Computed values

## V_O with NH added near the interface between amorphous Al₂O₃ and β-Ga₂O₃(2̄01), 1.1 Å deep, β-Ga₂O₃ side of interface 1
DFT (r2SCAN) results
remark: one site in one model; not checked against measurements
passivation reaction energy (negative if exothermic) exchanging atoms with N2 molecules and H2 molecules (Fermi level at mid-gap of β-Ga2O3): -1.77 eV
passivation reaction energy (negative if exothermic) from NH3, releasing H2 (Fermi level at mid-gap of β-Ga2O3): -0.78 eV

## Si dangling bond (backed by three C) with added NH2 near the interface of nitrided SiO2 on the polar faces of 4H-SiC, 0.7 Å from interface 1 into the 4H-SiC, Si-face (0001) 4H-SiC in contact with nitrided SiO₂
DFT (r2SCAN) results
remark: one site in one model; the site was built around H, so may be tight; a lower structure may be missing; its depth differs with its charge; not checked against measurements
passivation reaction energy (negative if exothermic) exchanging atoms with N2 molecules and H2 molecules (Fermi level at mid-gap of 4H-SiC): -3.04 eV
reaction energy for defect + NH₃ → passivated defect + 1/2 H₂ (negative if exothermic), Fermi level at midgap of 4H-SiC: -2.05 eV

## a Si dangling bond (backed by three O) with added NH2 near the interface of SiO2 on Si0.75Ge0.25(110) strained to Si, 4.3 Å into the amorphous SiO2 from interface 2
HISS results
remark: one site in one model; the site was built around H, so may be tight; a lower structure may be missing; not checked against measurements
passivation energy relative to molecular N₂ and H₂, E_F at Si₀.₇₅Ge₀.₂₅ mid-gap, negative when exothermic: -3.53 eV
defect passivation reaction energy from NH₃ evolving 1/2 H₂, exothermic negative, E_F at midgap of Si₀.₇₅Ge₀.₂₅: -2.30 eV

## a Si dangling bond (backed by two Si and one O) with added NH2 near the interface of HfO2 on Si(001), 0.6 Å into the Si from interface 2, the lower (001) face of Si against HfO2
HISS results
remark: one site in one model; the site was built around H, so may be tight; a lower structure may be missing; the passivant also bonds to other atoms; its depth differs with its charge; not checked against measurements
reaction energy for passivation exchanging atoms with gas-phase N₂ and H₂, Fermi level at mid-gap of Si, exothermic negative: -2.96 eV
reaction energy for passivation by NH₃ with release of 1/2 H₂ (E_F at Si mid-gap, negative = exothermic): -1.74 eV